First-principles data

otherwise Cl-terminated Si(001)-(2×1), reaction Si3H8(g) → Si2H5* + SiH3* (dissociative adsorption) at the two atoms of one dimer (bare Si and bare Si), simulation cell of area 2.36 nm² by rev-vdW-DF2//r2SCAN+rVV10 (remark: not checked against measurements) → ΔE_ads of the pre-reaction complex (negative when bound) -0.78 eV, reaction energy ΔE (separated reactants → product) -2.59 eV
α-cristobalite SiO2(101) with 4.9 single silanols per nm², reaction OH* + aniline → NHPh* + H2O (surface group's replacement), 1.63 nm² cell by HSE06-D3(BJ)//r2SCAN+rVV10 (remark: not checked against measurements) → adsorption energy of the reactant before it reacts (negative values mean binding) -0.88 eV, ΔE_rxn from the separated reactants to the separated products 0.12 eV, reaction energy at the most stable site found, from separated reactants to separated products 0.05 eV, reaction energy from separated reactants to adsorbed products, before desorption -0.19 eV, energy required to desorb the gaseous product 0.31 eV